DFT results

HSE12+SOC gives a sheet of SbSeCl (space group R-3m) (2 layers) a calculated VBM–CBM gap of 1.94 eV.